Computed values

bare Ru(0001), surface Ru atom (bonded to 9 Ru, and to Sn of the adsorbate; level with the adsorbate-free surface's top heavy atom; one of 2 alike) beside reacted SnCl4 (split into Sn (on Ru) and 4 × Cl (on Ru)), coverage 0.99 per nm²
functional: r2SCAN on r2SCAN+rVV10 geometries
remark: other products may be lower
Bader charge on Ru in the ground state: -0.16 e
Bader charge of Ru with the core hole (hole charge included): -0.43 e
difference between the highest and lowest initial-state Ru 3d5/2 shifts of like atoms: 0.11 eV